| Crystal | Symmetry | Theory | Remark | Result |
|---|---|---|---|---|
| Cu4PdO5 | C2/c | HSE06 | - | calculated least direct gap 3.07 eV; density 6.56 g/cm³; energy above competing phases -4 meV/atom |
| NbV₂C₂Se₂ | P3̄m1 | r2SCAN | the magnetic order is undecided | largest atomic moment 0.36 μB; magnetisation 0.09 T; size of the spin polarisation at Fermi level 9 %; lead of parallel spins over the best other order 0.0 meV per magnetic atom |
| CaFeAs2 | P21/m | r2SCAN | - | largest atomic moment 2.86 μB; magnetisation 0.00 T; lead of parallel spins over the best other order -239 meV per magnetic atom |
| YMo₂N₅ | Pbcn | r2SCAN | - | magnetic moment 0.00 μB per atom |